Simulation summary

[r2SCAN+rVV10, from the Fermi surface] Sc3Te2S2 (C2/m): directionally averaged Drude plasma energy = 2.85 eV
[r2SCAN+rVV10] RbSb2Se4 (011) (P-1): surface energy σ = 0.25 J/m²